crystal, case, theory, remark, result
amorphous Al2O3 with 7.2 F/nm², "ligand transfer F* + AlH(CH3)2 → H* + AlF(CH3)2, which hands H to a top Al atom (originally bonded to 2 O and 2 F), 1.11 nm² cell", RPBE//r2SCAN+rVV10, "not checked against measurements; one patch of a glass that a learned potential made; the surface is metastable, as it has a lower form", "energy of the most stable bound state found, relative to the separated reactants -1.70 eV; reaction energy from the strongest-bound state located to the separated products 1.50 eV"
InF3(01-12), "ligand transfer F* + SiBr4 → Br* + SiFBr3, which hands Br to a top In atom (originally bonded to 6 F), 1.17 nm² cell", rev-vdW-DF2//r2SCAN+rVV10, not checked against measurements, "energy of the most stable bound state found, relative to the separated reactants -1.39 eV; reaction energy from the strongest-bound state located to the separated products 0.38 eV"
GaF3(01-12) (5-fold-coordinated site), "ligand transfer F* + NbCl5 → Cl* + NbFCl4, which hands Cl to a top Ga atom (originally bonded to 5 F), 2.01 nm² cell", RPBE//r2SCAN+rVV10, not checked against measurements, "energy of the most stable bound state found, relative to the separated reactants -0.63 eV"
amorphous AlF3, "ligand transfer F* + SiHCl(CH3)2 → Cl* + SiHF(CH3)2, which hands Cl to a top Al atom (originally bonded to 5 F), 1.39 nm² cell", RPBE//r2SCAN+rVV10, not checked against measurements; one site of one small amorphous model, "energy of the most stable bound state found, relative to the separated reactants -0.62 eV; reaction energy from the strongest-bound state located to the separated products 0.62 eV"
"surface-fluorinated β-Ga2O3(010), 11.6 F nm⁻²", "ligand transfer F* + CCl4 → Cl* + CFCl3, which hands Cl to a top Ga atom (originally bonded to 3 F and 2 O), 1.37 nm² cell", RPBE//r2SCAN+rVV10, "not checked against measurements; the surface is metastable, as it has a lower form", "energy of the most stable bound state found, relative to the separated reactants 0.11 eV"